{"formula": "Sr3In2O5Se", "sg": "P4/mmm, No. 123", "xc": "EV93", "effective mass of electrons [m_e]": 0.23}
{"formula": "V2TiReS8", "sg": "Amm2", "xc": "PBEsol+DMFT", "largest lasting magnetic moment of any d shell in the paramagnetic regime [μ_B]": 0.264, "largest instantaneous d-shell moment m_inst [μ_B]": 1.783, "quasiparticle mass renormalization": 1.158}
{"formula": "KLiZnS2", "sg": "I-4m2, No. 119", "xc": "PBEsol", "shear modulus (VRH average) [GPa]": 18.20, "Young's modulus (Voigt–Reuss–Hill average) [GPa]": 46.21, "elastic stiffness coefficient c11 [GPa]": 85.56, "elastic stiffness coefficient c12 [GPa]": 9.85, "elastic stiffness coefficient c13 [GPa]": 15.24}
{"formula": "Hg2Be3Se3Te2", "sg": "Cm, No. 8", "case": "uniaxial [010] strain of -2%", "xc": "GW (G₀W₀@r²SCAN)", "theoretical direct band gap [eV]": 1.370}
{"formula": "Cs2KInCl4", "sg": "Cm, No. 8", "xc": "r2SCAN", "volume [Å³ per atom]": 38.0}
{"formula": "PbSnTeSe", "sg": "Pmm2, No. 25", "case": "uniaxial [100] strain of -0.5%", "xc": "MS-B86bl", "volume [Å³ per atom]": 31.5}
{"formula": "Ge2Se3", "sg": "Pnma", "observed": "Ge2Se3 (amorphous): optical gap 1.8 eV", "xc": "HSE06", "theoretical band gap Eg [eV]": 0.35}
{"formula": "Na2BePbP2", "sg": "P3m1, No. 156", "xc": "N12", "remark": "without LO-TO splitting", "maximum zone-center phonon frequency (no LO-TO splitting) [1/cm]": 590}
{"formula": "Ca2Rh3Pt", "sg": "R-3m, No. 166", "case": "under an applied pressure of 5 GPa", "xc": "optB88-vdW", "volume [Å³ per atom]": 17.5}
{"formula": "Cs2NaCoC6N6", "sg": "Fm-3m", "xc": "HSE06", "ΔHf [eV atom⁻¹]": -0.21}
{"formula": "AlGaN2", "sg": "R-3m", "xc": "SevenNet-0 (machine-learned potential)", "remark": "without LO-TO splitting", "maximum zone-center phonon frequency (no LO-TO splitting) [1/cm]": 728}
{"formula": "Fe4InGaN2", "sg": "P-6m2", "xc": "BEEF-vdW", "ΔHf [eV atom⁻¹]": 0.12}
{"formula": "Li3N", "sg": "P6/mmm, No. 191", "xc": "mBJ", "50th-percentile optical transition energy [eV]": 4.967}
{"formula": "TaCo6Cu", "sg": "P4/mmm, No. 123", "xc": "PBEsol", "total magnetic moment per atom [μB/atom]": 0.91}
{"formula": "HfZr3Se6Te2", "sg": "P3m1, No. 156", "xc": "LDA", "density of electronic states g(E) within roughly 0.4 eV on either side of the Fermi level [states/eV per atom]": 0.242}
{"formula": "WPd8", "sg": "I4/mmm, No. 139", "case": "in the WRu8 lattice", "xc": "PBEsol", "incompressibility [GPa]": 311}
{"formula": "TaPdAg", "sg": "I4mm, No. 107", "xc": "PBEsol", "lowest Γ-point phonon frequency excluding acoustic modes (imaginary reported as negative) [1/cm]": 120.7}
{"formula": "In2F3", "sg": "C2/m, No. 12", "xc": "GW (G₀W₀@r²SCAN)", "onset energy of strong light absorption (abs. coeff. 10/μm) [eV]": 3.741, "reflectance R at λ = 589 nm [%]": 11.21, "589 nm refractive index": 2.006, "k at 589 nm": 0.000, "193 nm refractive index": 1.413, "k at 193 nm": 1.444}
{"formula": "Bi2WO6", "sg": "C2/m, No. 12", "case": "uniaxial [010] strain of -4.5%", "xc": "r2SCAN", "remark": "doubtful", "ΔE vs. the undeformed cell [meV/atom]": 26.51}
{"formula": "SrPdCuGe2", "sg": "I-4m2, No. 119", "xc": "LAK", "density of electronic states g(E) within roughly 0.2 eV on either side of the Fermi level [states/eV per atom]": 0.445}
{"formula": "AgAu2Sb", "sg": "P4/mmm, No. 123", "case": "in the InAu2Sb lattice", "xc": "r2SCAN", "remark": "doubtful", "density of electronic states g(E) within roughly 0.2 eV on either side of the Fermi level [states/eV per atom]": 0.335, "avg. Fermi velocity vF [10⁵ m/s]": 11.26}
{"formula": "LiBa4TaNb2O12", "sg": "I4/mmm, No. 139", "xc": "MACE-MPA-0 (machine-learned potential)", "volume [Å³ per atom]": 14.5}
{"formula": "C13H17Br2N5O2Pt", "sg": "P-1", "xc": "HSE06+D3(BJ)", "remark": "doubtful: the cell isn't fully relaxed", "volume [Å³ per atom]": 11.2}
{"formula": "Ag5Cu3", "sg": "P4/mmm, No. 123", "xc": "SOGGA11", "density of electronic states g(E) within roughly 0.2 eV on either side of the Fermi level [states/eV per atom]": 0.295}
{"formula": "AgCd2GaS4", "sg": "I-42m, No. 121", "xc": "r2SCAN", "reciprocal of the direction-averaged inverse hole effective mass [m_e]": 0.549}
{"formula": "Cu2HgSiS2Se2", "sg": "Fmm2, No. 42", "xc": "TASK", "reciprocal of the direction-averaged inverse hole effective mass [m_e]": 0.441}
{"formula": "TiFeNiGa", "sg": "F-43m, No. 216", "xc": "WC", "remark": "not the ground state", "volume [Å³ per atom]": 12.1}
{"formula": "LaN2", "sg": "Fm-3m", "xc": "LDA", "ΔHf [eV atom⁻¹]": 0.20}
{"formula": "HfZrSeO5", "sg": "Pm, No. 6", "case": "uniaxial [010] strain of -1%", "xc": "HSE06+D3", "theoretical direct band gap [eV]": 1.876, "ΔE vs. the undeformed cell [meV/atom]": 1.314, "stress along the uniaxial loading direction (positive for tension) [GPa]": -3.028}
{"formula": "Ba3ScBi2O9", "sg": "P-3m1, No. 164", "xc": "PBEsol", "ΔHf [eV atom⁻¹]": -2.33}
{"formula": "Ti2Nb3Co5", "sg": "P4/mmm, No. 123", "case": "in the Ti2Nb3Ru5 lattice", "xc": "r²SCAN+rVV10", "total magnetic moment per atom [μB/atom]": 0.77}
{"formula": "Bi2Se3O10", "sg": "C2/c", "xc": "SCAN", "remark": "doubtful: it includes the strain energy of another functional's geometry", "ΔHf [eV atom⁻¹]": -1.04}